An In atom (neighbours O at 2.07, 2.14, 2.15, 2.18 and 2.28 Å; H at 2.30 Å; nearest metal Zn at 2.97 Å; 2.3 Å from the defect) at an O vacancy holding two H (charge +1; as two H on metals; the missing O was bonded to 1 In and 3 Zn; nearest metals Zn at 1.9 Å, Zn at 2.1 Å, Zn at 2.2 Å, In at 2.4 Å and Zn at 3.0 Å) in amorphous In-Zn oxide (In:Zn = 1:3) was studied in HSE06 on r²SCAN geometries (remark: a learned potential made the glass; the structure isn't a minimum in HSE06; this form is never the stable one in HSE06), where its site-projected s spin magnetisation (PAW sphere) equals -0.001 electrons, its atomic p spin population (PAW sphere) equals 0.000 electrons and its nd↑ − nd↓ in the atom's PAW sphere equals 0.003 electrons.

Within transition-state theory on optB88-vdW//r²SCAN+rVV10, the reaction [C7H17NO2Si]H* + Ru(EtCp)2 → [C7H17NO2Si]Ru(EtCp)* + EtCpH (Ru(EtCp)2 = bis(ethylcyclopentadienyl)ruthenium) at a full inhibitor layer of (3-aminopropyl)triethoxysilane (bound by APTES + H* → SiC7H18NO2* + C2H6O; 1.4 per nm²) on amorphous SiO₂ with 4.1 OH/nm² (1.45 nm² periodic slab, gas held at 10 Pa) (remark: not checked against measurements; an unconfirmed saddle; one patch of a glass that a learned potential made; the separated products may be too high; the slab has a lower form; with estimated vibrations) is found to have a log10 of the net turnover frequency in s⁻¹ at 150 °C, neglecting competing reactions of -24.2, a log10 of the net turnover frequency in s⁻¹ at 250 °C, neglecting competing reactions of -19.3 and a log10 of the net turnover frequency in s⁻¹ at 350 °C, neglecting competing reactions of -16.0.